SrFe₂NAs (100) surface (space group Cmcm, No. 63), 7.7 Å slab / HSE12s / maximum site-projected spin moment 3.107 μB
Ba₂GeBi₅ (space group I4mm, No. 107), neutral Bi vacancy defect (12-fold site), vs. pure elements, 32 atoms/cell / PBEsol / E_form 0.48 eV